{"compound": "CuAl2PN4", "space_group": "I-42m", "method": "DD-r2SCANH with spin-orbit coupling", "calculated band gap [eV]": 3.56}
{"compound": "lime (CaO)", "experiment": "band gap 7.09 eV (rock-salt)", "method": "HSE06", "calculated band gap [eV]": 5.31}